Simulation summary

amorphous phase of In-Ga-Zn-O with 1:2:1 cation stoichiometry, O atom (bonded to 1 In and 2 Ga; 2.92 Å from the defect) at an O vacancy (charge 0; the missing O was bonded to 1 In, 2 Ga and 1 Zn; nearest metals Ga at 1.6 Å, In at 1.6 Å, Zn at 1.9 Å, Ga at 3.2 Å and Ga at 3.2 Å)
functional: HSE06 on r2SCAN geometries
remark: such values missed their lab check; a learned potential made the glass; includes a lasting rearrangement of the glass
C_Q(¹⁷O): 5.45 MHz

dehydrated a-SiO2 (strained, exposed Si sites, 1.4 free OH nm⁻²), C atom (bonded to 2 H, N and C; one of 4 alike) of intact adsorbed Hf(NEtMe)4, surface coverage 0.69 nm⁻²
functional: r2SCAN ΔSCF on r2SCAN+rVV10 geometries
remark: not checked against measurements; one small patch, and a learned potential made the glass; the surface is metastable, as it has a lower form; at best metastable, as a reacted form is lower
C 1s binding energy shift relative to C bonded to 2 H, N and C in gas-phase Hf(NEtMe)4: 0.18 eV
initial-state part of the C 1s shift (relative to C bonded to 2 H, N and C in gaseous Hf(NEtMe)4): 0.90 eV
final-state (screening) part of the C 1s shift (relative to C bonded to 2 H, N and C in gaseous Hf(NEtMe)4): -0.72 eV

monoclinic HfO2 (space group P21/c), interstitial Ru, net spin 0 μB at charge 0 and 1 μB at charge -1, in a metastable form at charge -1
functional: DFT-r2SCAN
remark: one charge is never the lowest (negative U); such values missed their lab check
Franck–Condon shift d_FC in charge state 0, from the geometry of charge state -1: 0.50 eV
electron–phonon coupling strength (Huang–Rhys factor) in charge state 0, from the geometry of charge state -1: 21
effective phonon energy at charge 0, 0/-1 configuration coordinate: 12 meV
effective phonon energy at charge -1, 0/-1 configuration coordinate: 12 meV

adsorbate-free Mo (110) facet, Cl atom (bonded to 3 Mo of the surface) of reacted HfCp2Cl2 (split into C10H9ClHf (on Mo), H (on Mo) and Cl (on Mo)), surface coverage 0.89 nm⁻²
functional: PBEsol ΔSCF on r2SCAN+rVV10 geometries
remark: its lab check passed, but had no case like this; other products may be lower
Cl 2p3/2 BE (vs. E_F, one-point calibration to experiment): 199.42 eV

SiO2 on the polar planes of SiC (4H polytype), Si atom (bonded to 1 N at 1.67 Å and 3 C at 1.89 to 1.90 Å; bonded to the added N; 5.7 Å into the 4H-SiC from the interface at the Si face (0001) of 4H-SiC) at a C vacancy with 3 N in place of 3 Si beside it (charge -3; 3.8 Å into the 4H-SiC from the interface at the Si face (0001) of 4H-SiC) in a stack
functional: HSE06 ΔSCF
remark: atoms' shifts narrowly missed their lab check; one small model of the interface; includes a wider rearrangement of the stack; atoms move off their sites; the frozen core made Si's shifts 12% too large in test molecules
ΔBE(Si 2p) vs. the interior average of defect-free 4H-SiC: -0.85 eV

the reaction COOH* → CO* + OH* on Si-terminated C54-TiSi2(111)
functional: RPBE//rev-vdW-DF2
activation energy from the adsorbed reactant: 0.61 eV

oxygen-vacancy–nitrogen complex near the interface of an amorphous HfO2 film on amorphous InGa3Zn2O8, 5.8 Å deep in a-HfO2, measured from interface 1
functional: DFT-HSE06
remark: one site in one model; this method missed its lab check
a_iso (14N, atom with the most spin, q = +3): 25.6 MHz

a shorted capacitor of polar (Pca21) Hf0.5Zr0.5O2 (001) between Ti-ended TiN(111) electrodes, 8 cation planes thick, ordered alloy, rock-salt TiN strained to fit the film, abrupt single-domain model, polarization counted from cubic fluorite, with 1/6 O removed for each outermost cation at its top interface
functional: r2SCAN+rVV10
remark: not checked against measurements; a band edge is near the Fermi level in r2SCAN+rVV10, so carriers may spill into the film
ferroelectric modulation of the two-interface mean electron barrier (P↑ minus P↓): -0.09 eV